First-principles data

Compound  Space group  Case  Method  Density of states within about 0.2 eV of the Fermi level [states/eV per atom]  Energy relative to the unstrained cell [meV/atom]  Mean in-plane stress, positive in tension [GPa]
Ta5Cr4  I4/mmm  -1% biaxial strain in the (110) plane  PBEsol  0.862  2.958  -3.154